a Ga vacancy near the GaN(0001)/Al2O3 interface (3.4 Å into the GaN from interface 1, the Ga face, (0001), of GaN against Al2O3) was studied in HISS (remark: one site in one model; a metastable level in HSE06; the same calculation in HSE06 missed its lab check), where its thermodynamic charge-state transition energy (0/-1) from the valence band top of GaN equals 2.03 eV, its thermodynamic charge-state transition energy (-1/-2) from the valence band top of GaN equals 2.28 eV and its thermodynamic charge-state transition energy (-2/-3) from the valence band top of GaN equals 2.06 eV.

Within HISS, an interfacial N dangling bond backed by two Si and one Ga, with F added, in Si3N4 on the polar faces of GaN (1.1 Å into the amorphous Si3N4 from interface 1, the Ga face, (0001), of GaN against Si3N4) (remark: one site in one model; a lower structure may be missing; the passivant doesn't stay bonded at the defect; the defect moves or rebonds away from this site; the same calculation in HSE06 missed its lab check) is found to have a thermodynamic charge-state transition energy (-1/-2) from the valence band top of GaN of 2.25 eV.